Relaxed structures from a DFT study of interstitial Fe in Ta2O5 (C2/c)

They can include metastable forms and reference structures, such as a clean host or a free molecule. Learned potentials proposed many of the starting structures, and made any amorphous part.

A periodic cell (FeO50Ta20, charge +3, net moment 5 μB), relaxed in DD-RSH-CAM with forces of up to 0.21 eV/Å left:
71
Lattice="6.4114 -7.3006 0.0282 -7.7548 -2.4335 5.341 -5.068 -7.3006 -5.3974" pbc="T T T"
Ta -0.792 -13.428 -4.12
O -5.379 -6.717 -4.053
Ta -3.593 -10.914 -3.989
Ta -3.551 -6.263 -3.905
O -1.776 -14.927 -3.367
O -1.755 -10.058 -3.385
O 2.092 -11.822 -2.893
O -4.233 -9.444 -2.856
O -0.787 -12.398 -2.611
O -7.196 -9.996 -2.626
O -0.797 -7.537 -2.619
O -3.279 -11.839 -2.065
O 3.14 -9.371 -1.986
O -3.289 -6.932 -2.037
Ta -1.42 -10.929 -1.453
Ta -7.831 -8.548 -1.495
Ta -1.401 -6.035 -1.464
Ta -4.172 -13.383 -1.36
O -6.071 -7.859 -1.384
O 0.363 -10.292 -1.337
Ta -4.295 -8.523 -1.277
O 0.361 -5.384 -1.334
O -6.078 -12.833 -1.207
Ta 2.153 -10.9 -1.209
Ta 2.122 -6.068 -1.198
O -2.512 -14.286 -0.709
O -8.842 -11.838 -0.749
O -2.445 -9.39 -0.708
O 3.999 -6.929 -0.665
O -2.438 -4.516 -0.711
O -4.938 -9.99 -0.164
O -4.924 -5.14 -0.19
O 1.496 -2.703 -0.158
O 1.505 -7.553 -0.108
O -4.981 -14.82 -0.025
O -7.789 -14.248 0.125
O -1.567 -11.923 0.076
O -7.856 -9.496 0.07
O -1.443 -7.019 0.082
O -1.436 -2.156 0.116
O -10.339 -10.11 0.595
O -3.947 -7.634 0.63
O -3.942 -2.776 0.619
O -4.108 -12.526 0.686
O 2.512 -5.182 0.663
Fe -6.168 -13.469 0.771
Ta -8.511 -10.952 1.196
Ta -2.066 -8.483 1.175
Ta -8.557 -6.088 1.216
Ta -2.055 -3.649 1.209
O -6.692 -11.699 1.321
O -0.317 -9.206 1.293
O -6.782 -6.751 1.265
Ta -5.004 -6.117 1.337
Ta 1.448 -8.56 1.425
O -0.3 -4.316 1.352
Ta -4.856 -10.791 1.466
O -3.112 -10.048 1.984
O -9.559 -7.643 1.976
O -3.088 -5.201 1.981
O -5.658 -9.434 2.543
O 0.772 -7.063 2.537
O -5.592 -4.634 2.483
O -8.565 -5.107 2.741
O -2.111 -7.565 2.758
O -4.601 -6.969 3.325
O -4.613 -2.109 3.306
Ta -2.86 -6.074 3.761
Ta -2.745 -10.924 3.939
O -0.969 -10.293 4.009
Ta -5.606 -3.675 4.021

A periodic cell (FeO50Ta20, charge +2, net moment 4 μB), relaxed in DD-RSH-CAM with forces of up to 0.16 eV/Å left:
71
Lattice="6.4114 -7.3006 0.0282 -7.7548 -2.4335 5.341 -5.068 -7.3006 -5.3974" pbc="T T T"
Ta -0.748 -13.366 -4.081
O -5.373 -6.723 -4.045
Ta -3.57 -10.963 -3.912
Ta -3.612 -6.036 -3.941
O -1.755 -14.921 -3.363
O -1.751 -10.042 -3.368
O 2.18 -11.883 -2.782
O -4.231 -9.457 -2.82
O -0.757 -12.399 -2.551
O -7.167 -9.968 -2.621
O -0.735 -7.529 -2.578
O -3.258 -11.824 -2.025
O 3.172 -9.376 -2.007
O -3.229 -6.944 -2.019
Ta -7.767 -8.499 -1.488
O -6.077 -12.712 -1.384
Ta -1.401 -10.907 -1.435
Ta -1.458 -6.109 -1.437
Ta -4.306 -13.356 -1.302
O 0.379 -10.252 -1.339
Ta -4.243 -8.512 -1.272
O -6.022 -7.818 -1.341
O 0.394 -5.394 -1.31
Ta 2.161 -10.883 -1.245
Ta 2.213 -6.181 -1.213
O -2.414 -14.249 -0.698
O -8.851 -11.811 -0.691
O -2.421 -9.37 -0.674
O 3.995 -6.965 -0.652
O -2.412 -4.528 -0.682
O -4.898 -14.844 -0.142
O -4.899 -9.978 -0.143
O 1.478 -7.591 -0.124
O -4.915 -5.092 -0.147
O 1.465 -2.71 -0.115
O -7.861 -14.332 0.095
O -1.444 -11.876 0.103
O -7.867 -9.465 0.059
O -1.434 -7.034 0.119
O -1.43 -2.184 0.079
O -3.928 -12.494 0.635
O -10.349 -10.061 0.64
O -3.927 -7.607 0.658
O 2.489 -5.206 0.709
O -3.918 -2.755 0.655
Ta -8.559 -6.111 1.089
Ta -8.465 -10.948 1.225
Ta -2.069 -3.645 1.228
O -6.699 -11.607 1.312
Ta -2.073 -8.527 1.258
Ta -4.921 -10.946 1.4
O -0.302 -9.178 1.368
O -6.735 -6.648 1.402
Ta -4.848 -6.058 1.363
O -0.293 -4.298 1.353
Ta 1.478 -8.524 1.452
O -3.091 -10.059 2.002
O -9.496 -7.611 1.963
O -3.138 -5.177 1.996
O -5.576 -9.475 2.537
O 0.818 -7.039 2.567
O -8.541 -5.116 2.734
O -5.616 -4.649 2.671
O -2.16 -7.536 2.789
O -4.587 -2.077 3.326
O -4.658 -6.96 3.386
Fe -6.899 -6.012 3.463
Ta -2.747 -10.918 3.918
Ta -2.792 -6.076 3.953
O -7.366 -2.994 4.011
Ta -5.539 -3.501 4.179

A periodic cell (FeO50Ta20, charge +6), relaxed in DD-RSH-CAM with forces of up to 0.13 eV/Å left:
71
Lattice="6.4114 -7.3006 0.0282 -7.7548 -2.4335 5.341 -5.068 -7.3006 -5.3974" pbc="T T T"
O -5.422 -6.749 -4.051
Ta -0.813 -13.391 -4.01
Ta -3.596 -10.849 -3.972
Ta -3.604 -6.283 -3.928
O -1.785 -14.904 -3.33
O -1.759 -10.054 -3.336
O 2.005 -11.747 -3.002
O -4.25 -9.403 -2.861
O -7.182 -10.012 -2.665
O -0.796 -7.558 -2.614
O -0.814 -12.409 -2.481
O 3.557 -9.584 -2.184
O -3.311 -11.834 -2.08
O -3.334 -6.884 -2.048
Ta -7.8 -8.637 -1.556
Ta -4.221 -13.368 -1.456
Ta -1.401 -6.074 -1.507
Ta -1.45 -10.882 -1.419
O -6.099 -7.832 -1.364
O 0.34 -10.317 -1.263
Ta -4.317 -8.469 -1.283
O 0.342 -5.365 -1.349
O -6.097 -12.795 -1.168
Ta 2.048 -11.164 -1.15
Ta 2.073 -6.055 -1.12
O -8.865 -11.856 -0.723
O -2.476 -9.343 -0.684
O -2.478 -4.551 -0.697
O -2.587 -14.268 -0.646
O 4.038 -6.821 -0.614
O -4.967 -9.96 -0.192
O -5.019 -5.284 -0.218
O 1.468 -2.697 -0.178
O 1.525 -7.541 -0.088
O -5.095 -14.78 -0.048
O -7.859 -9.525 0.061
O -1.473 -6.985 0.089
O -1.429 -2.101 0.093
O -1.724 -11.875 0.163
O -7.611 -14.109 0.275
O -3.968 -2.795 0.5
O -4.3 -12.579 0.643
O -10.348 -10.088 0.585
Fe -6.07 -13.42 0.661
O -3.997 -7.628 0.671
O 2.57 -5.13 0.658
Ta -8.688 -6.156 1.063
Ta -2.016 -3.637 1.11
Ta -8.47 -10.979 1.191
Ta -2.075 -8.449 1.164
O -6.655 -11.742 1.34
O -0.338 -9.209 1.269
O -0.292 -4.311 1.334
Ta -4.856 -10.731 1.415
Ta 1.429 -8.621 1.414
O -6.924 -6.696 1.385
Ta -5.098 -6.191 1.439
O -3.102 -10.026 2.005
O -9.626 -7.651 1.965
O -3.071 -5.19 2.013
O -5.581 -4.612 2.449
O 0.739 -7.08 2.482
O -5.626 -9.533 2.647
O -2.116 -7.584 2.815
O -2.857 -12.425 2.852
O -4.622 -6.952 3.309
O -4.607 -2.112 3.266
Ta -2.853 -6.066 3.706
Ta -2.693 -10.698 4.02
O -0.914 -10.267 3.983
Ta -5.548 -3.704 4.04

A periodic cell (FeO50Ta20, charge +6, net moment 4 μB), relaxed in DD-RSH-CAM with forces of up to 0.14 eV/Å left:
71
Lattice="6.4114 -7.3006 0.0282 -7.7548 -2.4335 5.341 -5.068 -7.3006 -5.3974" pbc="T T T"
O 0.977 -14.006 -4.057
Ta -0.864 -13.471 -3.986
Ta -3.588 -10.866 -3.957
Ta -3.594 -6.275 -3.952
O -1.737 -10.063 -3.352
O -1.809 -14.968 -3.314
O 2.065 -11.828 -2.879
O -4.24 -9.4 -2.877
O -7.175 -10.053 -2.633
O -0.796 -7.547 -2.576
O -0.814 -12.407 -2.518
O 3.558 -9.548 -2.184
O -3.308 -11.838 -2.069
O -3.319 -6.899 -2.048
Ta -7.806 -8.663 -1.544
Ta -1.405 -6.041 -1.504
Ta -4.255 -13.372 -1.445
Ta -1.444 -10.889 -1.409
O -6.106 -7.834 -1.398
O 0.346 -10.31 -1.282
Ta -4.314 -8.45 -1.304
O 0.344 -5.354 -1.339
O -6.116 -12.803 -1.243
Ta 2.03 -11.183 -1.08
Ta 2.077 -6.051 -1.116
O -2.578 -14.261 -0.661
O -8.821 -11.889 -0.713
O -2.478 -9.354 -0.693
O -2.47 -4.525 -0.685
O 4.028 -6.836 -0.612
O -4.982 -9.948 -0.217
O -5.055 -5.297 -0.187
O 1.495 -2.724 -0.178
O 1.526 -7.546 -0.082
O -5.043 -14.801 -0.045
O -7.872 -9.504 0.087
O -1.476 -6.966 0.091
O -1.406 -2.057 0.101
O -7.776 -14.225 0.195
O -1.634 -11.878 0.165
O -3.953 -2.787 0.534
O -4.197 -12.506 0.622
O -10.342 -10.119 0.591
O -4.01 -7.642 0.661
O 2.556 -5.164 0.688
Fe -6.073 -13.366 0.827
Ta -8.723 -6.141 1.036
Ta -1.99 -3.58 1.086
Ta -8.492 -10.941 1.224
Ta -2.076 -8.423 1.15
O -0.356 -9.222 1.256
O -0.286 -4.303 1.318
O -6.657 -11.639 1.379
Ta -4.832 -10.686 1.4
Ta 1.399 -8.624 1.422
O -6.96 -6.741 1.384
Ta -5.161 -6.246 1.448
O -3.078 -5.171 1.923
O -3.083 -10.01 1.999
O -9.616 -7.657 1.964
O 0.739 -7.095 2.492
O -5.586 -4.649 2.462
O -5.601 -9.488 2.641
O -2.124 -7.587 2.811
O -2.861 -12.415 2.861
O -4.622 -6.948 3.288
O -4.609 -2.142 3.274
Ta -2.838 -5.975 3.574
Ta -2.687 -10.678 3.992
O -0.896 -10.271 3.97
Ta -5.547 -3.73 4.043

A periodic cell (FeO50Ta20, charge +6, net moment 4 μB), relaxed in DD-RSH-CAM with forces of up to 0.18 eV/Å left:
71
Lattice="6.4114 -7.3006 0.0282 -7.7548 -2.4335 5.341 -5.068 -7.3006 -5.3974" pbc="T T T"
Ta -0.799 -13.456 -4.132
O -5.359 -6.684 -4.097
Ta -3.613 -10.823 -3.954
Ta -3.565 -6.345 -3.702
O -1.787 -14.939 -3.366
O -1.745 -10.046 -3.338
O 2.094 -11.786 -2.942
O -4.244 -9.393 -2.852
O -0.787 -12.432 -2.596
O -7.232 -10.025 -2.606
O -0.8 -7.494 -2.522
O -3.288 -11.816 -2.115
O 3.08 -9.33 -2.013
O -3.326 -6.953 -1.944
Ta -4.144 -13.38 -1.489
Ta -1.41 -10.99 -1.471
Ta -7.874 -8.588 -1.5
Ta -1.395 -6.002 -1.373
O 0.344 -10.313 -1.307
O -6.119 -7.884 -1.349
O -6.034 -12.9 -1.177
Ta 2.122 -10.939 -1.198
Ta -4.393 -8.612 -1.162
O 0.335 -5.302 -1.247
Ta 2.086 -5.987 -1.068
O -2.603 -14.337 -0.692
O -8.856 -11.823 -0.722
O -2.453 -9.431 -0.688
O -2.46 -4.505 -0.691
O 3.967 -6.915 -0.648
O -4.93 -5.159 -0.201
O 1.619 -2.672 -0.177
O -4.907 -14.83 -0.057
O -4.955 -10.102 -0.138
O 1.485 -7.558 -0.148
O -7.792 -14.241 0.118
O -1.687 -11.979 0.078
O -7.89 -9.568 0.06
O -1.452 -7.023 0.15
O -1.45 -2.146 0.126
O -10.361 -10.095 0.648
O -3.966 -7.673 0.641
O -3.943 -2.784 0.599
O -4.077 -12.564 0.69
O 2.516 -5.155 0.685
Fe -6.251 -13.405 0.766
Ta -2.034 -8.593 1.076
Ta -2.045 -3.637 1.208
Ta -8.556 -10.895 1.304
O -0.301 -9.274 1.259
O -6.751 -6.783 1.29
Ta -8.504 -6.137 1.26
O -6.729 -11.679 1.38
Ta 1.458 -8.584 1.383
Ta -4.988 -6.11 1.357
O -0.29 -4.288 1.356
Ta -5.003 -10.632 1.655
O -3.169 -10.059 2.003
O -9.602 -7.656 1.997
O -3.057 -5.247 2.005
O 0.74 -7.051 2.439
O -5.76 -9.245 2.532
O -5.602 -4.615 2.473
O -2.038 -7.723 2.776
O -8.577 -5.13 2.767
O -4.574 -6.955 3.338
O -4.65 -2.101 3.292
Ta -2.761 -6.298 3.635
Ta -2.789 -10.937 3.928
O -1.033 -10.246 3.989
Ta -5.705 -3.618 3.985

A periodic cell (FeO50Ta20, charge +6, net moment 4 μB), relaxed in HSE06 with forces of up to 0.14 eV/Å left:
71
Lattice="6.4114 -7.3006 0.0282 -7.7548 -2.4335 5.341 -5.068 -7.3006 -5.3974" pbc="T T T"
O -5.431 -6.744 -4.085
Ta -0.85 -13.459 -3.986
Ta -3.592 -10.861 -3.962
Ta -3.592 -6.283 -3.956
O -1.74 -10.065 -3.354
O -1.808 -14.967 -3.328
O 2.056 -11.836 -2.887
O -4.258 -9.386 -2.897
O -7.159 -10.061 -2.612
O -0.78 -7.556 -2.558
O -0.801 -12.417 -2.493
O 3.546 -9.557 -2.173
O -3.302 -11.824 -2.06
O -3.317 -6.893 -2.042
Ta -7.805 -8.654 -1.539
Ta -1.4 -6.038 -1.498
Ta -4.255 -13.364 -1.45
Ta -1.436 -10.882 -1.4
O -6.108 -7.799 -1.394
O 0.357 -10.274 -1.287
Ta -4.32 -8.446 -1.309
O 0.343 -5.317 -1.337
O -6.118 -12.778 -1.25
Ta 2.034 -11.171 -1.081
Ta 2.071 -6.051 -1.129
O -2.574 -14.259 -0.671
O -8.823 -11.877 -0.72
O -2.478 -9.347 -0.702
O -2.467 -4.524 -0.686
O 4.014 -6.841 -0.622
O -4.995 -9.963 -0.241
O -5.066 -5.301 -0.206
O 1.478 -2.731 -0.197
O -5.056 -14.818 -0.075
O 1.503 -7.552 -0.102
O -7.86 -9.49 0.103
O -1.459 -6.956 0.111
O -1.393 -2.06 0.122
O -7.799 -14.195 0.214
O -1.612 -11.867 0.187
O -3.949 -2.795 0.547
O -4.189 -12.515 0.621
O -10.339 -10.126 0.594
O -4.006 -7.651 0.667
O 2.566 -5.152 0.683
Fe -6.091 -13.386 0.819
Ta -8.715 -6.143 1.037
Ta -1.987 -3.593 1.101
Ta -8.488 -10.945 1.229
Ta -2.071 -8.426 1.159
O -0.355 -9.254 1.259
O -0.282 -4.34 1.328
O -6.654 -11.647 1.383
Ta -4.834 -10.691 1.391
Ta 1.399 -8.623 1.418
O -6.954 -6.771 1.384
Ta -5.157 -6.248 1.443
O -3.083 -5.182 1.923
O -3.081 -10.023 1.995
O -9.613 -7.663 1.956
O -5.604 -4.634 2.437
O 0.726 -7.081 2.472
O -5.621 -9.477 2.615
O -2.112 -7.605 2.831
O -2.857 -12.433 2.874
O -4.63 -6.947 3.294
O -4.609 -2.129 3.283
Ta -2.839 -5.985 3.593
Ta -2.685 -10.682 4.001
O -0.893 -10.24 3.972
Ta -5.551 -3.725 4.032

A periodic cell (FeO50Ta20, charge +4, net moment 6 μB), relaxed in HSE06 with forces of up to 0.19 eV/Å left:
71
Lattice="6.4114 -7.3006 0.0282 -7.7548 -2.4335 5.341 -5.068 -7.3006 -5.3974" pbc="T T T"
Ta -0.816 -13.417 -4.104
O -5.376 -6.746 -4.092
Ta -3.61 -10.868 -3.996
Ta -3.578 -6.378 -3.726
O -1.786 -14.927 -3.365
O -1.764 -10.06 -3.373
O 2.066 -11.857 -2.883
O -4.259 -9.401 -2.875
O -0.782 -12.412 -2.576
O -7.193 -10.002 -2.592
O -0.808 -7.531 -2.579
O -3.281 -11.79 -2.087
O 3.115 -9.378 -1.99
O -3.32 -6.964 -1.941
Ta -7.847 -8.542 -1.49
Ta -4.181 -13.303 -1.419
Ta -1.407 -10.91 -1.439
O -6.09 -7.834 -1.353
Ta -1.365 -6.021 -1.426
O 0.364 -10.268 -1.302
O 0.369 -5.329 -1.306
O -6.082 -12.818 -1.22
Ta 2.149 -10.924 -1.187
Ta -4.356 -8.611 -1.202
Ta 2.126 -6.067 -1.175
O -2.582 -14.283 -0.706
O -8.857 -11.829 -0.737
O -2.457 -9.392 -0.69
O 3.987 -6.93 -0.671
O -2.442 -4.515 -0.701
O -4.982 -10.091 -0.176
O -4.948 -5.169 -0.197
O 1.458 -2.705 -0.195
O -4.98 -14.891 -0.069
O 1.477 -7.561 -0.125
O -7.758 -14.257 0.139
O -1.619 -11.935 0.085
O -7.877 -9.473 0.098
O -1.427 -7.004 0.128
O -1.425 -2.158 0.138
O -10.372 -10.131 0.629
O -3.945 -2.786 0.635
O -4.193 -12.622 0.677
O -3.971 -7.674 0.661
O 2.521 -5.171 0.668
Fe -6.161 -13.436 0.808
Ta -8.521 -10.939 1.213
Ta -2.063 -8.482 1.19
Ta -8.577 -6.113 1.217
Ta -2.053 -3.659 1.234
O -0.327 -9.25 1.299
O -6.809 -6.79 1.275
Ta -5.03 -6.134 1.348
O -6.721 -11.7 1.365
Ta 1.427 -8.571 1.423
O -0.3 -4.34 1.38
Ta -4.875 -10.796 1.542
O -3.121 -10.074 1.985
O -9.615 -7.674 1.975
O -3.1 -5.213 1.978
O -5.699 -9.409 2.519
O 0.744 -7.044 2.511
O -5.618 -4.626 2.466
O -2.111 -7.59 2.796
O -8.587 -5.126 2.751
O -4.609 -6.964 3.336
O -4.624 -2.094 3.31
Ta -2.864 -6.07 3.771
Ta -2.726 -10.927 3.956
O -0.972 -10.252 4.009
Ta -5.609 -3.669 4.014

A periodic cell (FeO50Ta20, charge +1, net moment 3 μB), relaxed in HSE06 with forces of up to 0.11 eV/Å left:
71
Lattice="6.4114 -7.3006 0.0282 -7.7548 -2.4335 5.341 -5.068 -7.3006 -5.3974" pbc="T T T"
Ta -0.782 -13.407 -4.13
O -5.4 -6.773 -4.057
Ta -3.605 -10.943 -3.994
Ta -3.606 -6.182 -3.928
O -1.771 -14.942 -3.388
O -1.776 -10.073 -3.393
O 2.095 -11.849 -2.862
O -4.262 -9.462 -2.859
O -0.772 -12.419 -2.586
O -7.176 -10.009 -2.611
O -0.83 -7.549 -2.577
O -3.262 -11.826 -2.049
O 3.147 -9.396 -2.005
O -3.303 -6.94 -2.033
Ta -7.829 -8.531 -1.491
O -6.048 -12.728 -1.38
Ta -1.411 -10.939 -1.437
O -6.061 -7.84 -1.375
Ta -1.419 -6.056 -1.442
Ta -4.183 -13.371 -1.326
O 0.363 -10.252 -1.337
Ta -4.288 -8.53 -1.28
O 0.345 -5.376 -1.344
Ta 2.138 -10.93 -1.226
Ta 2.127 -6.062 -1.248
O -8.865 -11.821 -0.751
O -2.452 -14.279 -0.728
O -2.439 -9.397 -0.706
O 3.981 -6.943 -0.675
O -2.445 -4.519 -0.707
O -4.943 -10.032 -0.193
O -4.932 -5.152 -0.187
O 1.473 -2.701 -0.158
O -4.972 -14.856 -0.103
O 1.48 -7.562 -0.134
O -7.835 -14.298 0.106
O -1.442 -11.921 0.098
O -7.887 -9.467 0.078
O -1.451 -7.028 0.112
O -1.441 -2.166 0.111
O -3.906 -12.546 0.648
O -10.388 -10.086 0.605
O -3.944 -7.659 0.646
O -3.941 -2.782 0.64
Fe -6.043 -13.224 0.694
O 2.482 -5.197 0.682
Ta -8.586 -10.941 1.205
Ta -2.087 -8.525 1.226
Ta -8.526 -6.109 1.228
Ta -2.083 -3.67 1.225
O -0.318 -9.222 1.314
O -6.735 -6.801 1.276
O -0.314 -4.348 1.333
O -6.793 -11.56 1.393
Ta -4.912 -10.902 1.425
Ta 1.453 -8.541 1.414
Ta -4.973 -6.126 1.368
O -3.097 -10.067 1.989
O -9.548 -7.641 1.964
O -3.113 -5.206 1.975
O -5.632 -9.434 2.534
O 0.794 -7.061 2.543
O -5.63 -4.617 2.48
O -2.111 -7.567 2.791
O -8.514 -5.132 2.767
O -4.609 -6.949 3.326
O -4.614 -2.111 3.315
Ta -2.766 -10.931 3.926
Ta -2.806 -6.063 3.861
O -0.992 -10.258 4.006
Ta -5.628 -3.654 4.024

A periodic cell (FeO50Ta20, net moment 2 μB), relaxed in HSE06 with forces of up to 0.23 eV/Å left:
71
Lattice="6.4114 -7.3006 0.0282 -7.7548 -2.4335 5.341 -5.068 -7.3006 -5.3974" pbc="T T T"
Ta -0.794 -13.401 -4.129
O -5.421 -6.787 -4.055
Ta -3.623 -10.952 -3.971
Ta -3.64 -6.157 -3.909
O -1.785 -14.939 -3.379
O -1.806 -10.078 -3.379
O 2.131 -11.888 -2.788
O -4.289 -9.47 -2.848
O -0.769 -12.425 -2.575
O -7.192 -10.002 -2.607
O -0.821 -7.554 -2.557
O -3.262 -11.82 -2.035
O 3.138 -9.388 -1.978
O -3.304 -6.973 -2.012
Ta -7.844 -8.522 -1.474
O -6.081 -12.683 -1.399
Ta -1.445 -10.955 -1.431
O -6.071 -7.84 -1.363
Ta -1.448 -6.065 -1.428
Ta -4.23 -13.372 -1.277
O 0.334 -10.243 -1.346
Ta -4.307 -8.551 -1.257
Ta 2.108 -6.071 -1.25
O 0.324 -5.389 -1.328
Ta 2.103 -10.894 -1.195
O -2.431 -14.271 -0.719
O -8.886 -11.826 -0.743
O -2.455 -9.402 -0.685
O 3.963 -6.948 -0.668
O -2.454 -4.52 -0.687
O -4.957 -10.058 -0.182
O -4.95 -5.137 -0.161
O -4.935 -14.892 -0.14
O 1.461 -7.568 -0.12
O 1.452 -2.712 -0.143
O -7.839 -14.301 0.122
O -1.432 -11.919 0.114
O -7.898 -9.465 0.091
O -1.475 -7.039 0.129
O -1.45 -2.167 0.117
O -10.408 -10.098 0.62
Fe -6.025 -13.317 0.718
O -3.866 -12.558 0.656
O -3.968 -7.665 0.661
O 2.465 -5.203 0.688
O -3.953 -2.778 0.662
Ta -8.608 -10.936 1.219
Ta -2.105 -8.546 1.238
Ta -8.53 -6.117 1.235
Ta -2.098 -3.667 1.232
O -6.846 -11.61 1.346
O -0.339 -9.234 1.331
O -6.737 -6.81 1.29
O -0.333 -4.355 1.346
Ta -4.954 -10.948 1.44
Ta 1.427 -8.514 1.448
Ta -4.983 -6.124 1.383
O -3.121 -10.077 1.999
O -9.553 -7.651 1.977
O -3.13 -5.208 1.982
O -5.672 -9.469 2.549
O -5.639 -4.619 2.508
O 0.764 -7.065 2.557
O -2.128 -7.568 2.801
O -8.523 -5.136 2.78
O -4.631 -6.961 3.335
O -4.625 -2.11 3.336
Ta -2.775 -10.932 3.929
Ta -2.804 -6.051 3.861
O -1.005 -10.253 4.021
Ta -5.639 -3.654 4.056

A periodic cell (FeO50Ta20, charge +3, net moment 5 μB), relaxed in HSE06 with forces of up to 0.13 eV/Å left:
71
Lattice="6.4114 -7.3006 0.0282 -7.7548 -2.4335 5.341 -5.068 -7.3006 -5.3974" pbc="T T T"
Ta -0.757 -13.386 -4.081
O -5.392 -6.769 -4.061
Ta -3.634 -6.057 -3.956
Ta -3.595 -11.013 -3.906
O -1.775 -14.945 -3.396
O -1.772 -10.075 -3.387
O -4.264 -9.462 -2.884
O 2.134 -11.881 -2.833
O -7.169 -10.007 -2.624
O -0.735 -7.55 -2.58
O -0.759 -12.426 -2.537
O -3.285 -11.837 -2.046
O 3.185 -9.396 -2.03
O -3.251 -6.953 -2.04
Ta -7.765 -8.529 -1.508
Ta -1.472 -6.122 -1.461
O -6.109 -12.699 -1.404
Ta -1.398 -10.912 -1.447
O 0.363 -10.224 -1.353
O -6.034 -7.806 -1.354
Ta -4.349 -13.384 -1.327
Ta 2.143 -10.903 -1.279
Ta -4.261 -8.534 -1.309
O 0.377 -5.343 -1.348
Ta 2.197 -6.215 -1.222
O -2.412 -14.267 -0.718
O -8.884 -11.818 -0.709
O -2.439 -9.379 -0.698
O 3.974 -6.973 -0.678
O -2.448 -4.541 -0.708
O -4.921 -14.878 -0.187
O -4.926 -10.017 -0.194
O 1.402 -7.616 -0.173
O -4.974 -5.115 -0.205
O 1.413 -2.78 -0.199
O -7.885 -14.344 0.084
O -1.443 -11.88 0.116
O -7.87 -9.481 0.056
O -1.445 -7.038 0.114
O -1.437 -2.191 0.078
O -3.931 -12.526 0.64
O -10.376 -10.097 0.636
O -3.956 -7.636 0.631
O -3.941 -2.771 0.642
O 2.464 -5.24 0.697
Ta -8.593 -6.131 1.036
Ta -8.476 -10.981 1.215
Ta -2.085 -8.552 1.235
Ta -2.086 -3.666 1.203
O -6.714 -11.663 1.298
Ta -4.853 -6.078 1.311
O -0.31 -4.354 1.327
Ta -4.946 -10.957 1.374
O -0.322 -9.217 1.369
Ta 1.459 -8.543 1.416
O -6.749 -6.669 1.461
O -9.523 -7.635 1.937
O -3.087 -10.112 1.976
O -3.174 -5.196 1.968
O -5.595 -9.482 2.497
O 0.781 -7.041 2.528
O -5.66 -4.644 2.646
O -2.228 -7.559 2.781
O -8.463 -5.215 2.807
O -4.604 -2.071 3.307
O -4.769 -6.942 3.374
Fe -6.85 -5.999 3.466
Ta -2.77 -10.929 3.903
Ta -2.817 -6.081 3.939
O -0.977 -10.282 4.026
Ta -5.555 -3.475 4.165

A periodic cell (FeO50Ta20, charge +6, net moment 4 μB), relaxed in DD-RSH-CAM with forces of up to 0.15 eV/Å left:
71
Lattice="6.4114 -7.3006 0.0282 -7.7548 -2.4335 5.341 -5.068 -7.3006 -5.3974" pbc="T T T"
O 1.03 -13.962 -4.112
Ta -0.865 -13.498 -4.062
Ta -3.614 -10.902 -3.899
Ta -3.576 -6.39 -3.729
O -1.763 -10.073 -3.354
O -1.809 -14.967 -3.328
O 2.086 -11.853 -2.901
O -4.237 -9.401 -2.871
O -0.797 -12.424 -2.584
O -7.363 -10.004 -2.586
O -0.825 -7.524 -2.581
O -3.288 -11.831 -2.092
O 3.121 -9.358 -1.997
O -3.319 -6.962 -1.957
Ta -4.159 -13.356 -1.419
Ta -1.381 -10.929 -1.436
Ta -7.775 -8.517 -1.437
O -6.048 -7.848 -1.356
Ta -1.362 -6.013 -1.434
O 0.373 -10.283 -1.311
O 0.371 -5.335 -1.307
O -6.076 -12.913 -1.17
Ta 2.158 -10.927 -1.209
Ta -4.294 -8.625 -1.181
Ta 2.15 -5.986 -1.192
O -2.597 -14.328 -0.694
O -8.848 -11.903 -0.699
O -2.453 -9.399 -0.674
O 3.992 -6.9 -0.653
O -2.43 -4.481 -0.682
O -4.975 -10.073 -0.166
O 1.477 -7.515 -0.167
O -4.945 -5.146 -0.209
O 1.403 -2.849 -0.197
O -4.937 -14.925 -0.078
O -1.636 -11.951 0.07
O -7.878 -9.502 0.101
O -1.448 -6.987 0.12
O -1.425 -2.089 0.148
O -7.771 -14.248 0.179
O -10.383 -10.171 0.615
O -3.957 -2.758 0.605
O -4.186 -12.597 0.679
O -3.972 -7.653 0.65
O 2.559 -5.173 0.685
Fe -6.059 -13.38 0.817
Ta -8.519 -10.939 1.23
Ta -2.065 -8.456 1.184
O -6.843 -6.762 1.247
Ta -8.62 -6.078 1.234
Ta -2.042 -3.566 1.166
O -0.338 -9.217 1.26
Ta 1.408 -8.544 1.308
Ta -5.083 -6.137 1.302
O -6.706 -11.691 1.372
O -0.326 -4.293 1.446
Ta -4.888 -10.742 1.56
O -3.065 -5.187 1.926
O -3.124 -10.047 2.006
O -9.632 -7.674 1.979
O -5.679 -9.358 2.53
O 0.773 -7.127 2.541
O -5.56 -4.646 2.488
O -2.116 -7.591 2.82
O -8.596 -5.11 2.765
O -4.58 -6.929 3.306
O -4.631 -2.146 3.314
Ta -2.852 -5.985 3.602
Ta -2.742 -10.883 3.925
O -0.957 -10.293 4.011
Ta -5.697 -3.869 4.127
